First-principles data

BaY (space group P-3m1)
functional: HSE03+SOC
cell volume per atom: 44.4 Å^3/atom